Within rev-vdW-DF2, Co(CH₂CHCH₂)(CO)(ads) → Co(CO)(ads) + CH₂CHCH₂(ads) on mixed-terminated (Co/Si) CoSi(100) (remark: this method missed its lab check; the saddle has no imaginary mode on a rigid slab) is found to have a transition-state energy relative to the adsorbed reactant of 1.03 eV.
Within r2SCAN+rVV10//rev-vdW-DF2, Al(CH₂CHCH₂)(C₂H₅)₂(ads) → Al(CH₂CHCH₂)(C₂H₅)(ads) + C₂H₅(ads) on mixed-terminated (Al/Co) CoAl(110) (remark: the same calculation in rev-vdW-DF2 missed its lab check; a bond is so stretched that an adsorbate may be little more than its pieces; close to its periodic image, so may depend on the cell's size; the barrier may be far too high, as the path may not begin at the reactant's lowest pose; the path may not begin at the reactant's pose; the slab's lower magnetic state isn't used) is found to have a transition-state energy relative to the adsorbed reactant of 0.13 eV.
Within r2SCAN+rVV10//rev-vdW-DF2, the reaction SiH2Cl* → SiHCl* + H* on Mo(321) (remark: the same calculation in rev-vdW-DF2 missed its lab check) is found to have a transition-state energy relative to the adsorbed reactant of 0.12 eV.
*Al(C₂H₅)I → *Al(C₂H₅) + *I on the Al/Sc-terminated Al₃Sc(111) facet was studied in rev-vdW-DF2 (remark: this method missed its lab check), where its transition-state energy relative to the adsorbed reactant equals 0.03 eV.
Within rev-vdW-DF2, Ta(NH₃)F₄* dissociation into TaF₄* + NH₃* on the nitrogen-terminated (101̄1) surface of ε-TaN (remark: this method missed its lab check; the barrier may be too low, as DFT didn't follow the whole path) is found to have a transition-state energy relative to the adsorbed reactant of 0.66 eV.
Within optB88-vdW//rev-vdW-DF2, the elementary step Ru(PF₂)(PF₃)₂* + * → Ru(PF₃)₂* + PF₂* on Ru(0001) (remark: the same calculation in rev-vdW-DF2 missed its lab check) is found to have a transition-state energy relative to the adsorbed reactant of 0.69 eV.
decomposition of surface-bound cyclo[CH(SiH)CHCHCHCH] to surface cyclopentadienyl and surface SiH on TaSi₂(101̄2) terminated by Si was studied in optB88-vdW//rev-vdW-DF2 (remark: the same calculation in rev-vdW-DF2 missed its lab check), where its transition-state energy relative to the adsorbed reactant equals 0.62 eV.
the surface reaction HCOOH_ads → HCOO_ads + H_ads on single-crystal Rh(211) was studied in optB88-vdW//rev-vdW-DF2 (remark: the same calculation in rev-vdW-DF2 missed its lab check), where its transition-state energy relative to the adsorbed reactant equals 0.38 eV and its transition-state level on the energy profile, with the gas-phase reactant as zero equals -0.65 eV.